First-principles data

[transition-state theory on PBEsol] single molybdenum adatom on Cu(111) whose surface layer is a quarter Co (remark: not checked against measurements; functionals disagree on its spin; the added element's arrangement is assumed): rate per path of hopping in the easiest direction (25 °C) = 1.6e-09 s⁻¹, rate per path of hopping in the easiest direction (100 °C) = 3.1e-05 s⁻¹, rate per path of hopping in the easiest direction (250 °C) = 2.4 s⁻¹, rate per path of hopping in the easiest direction (400 °C) = 1200 s⁻¹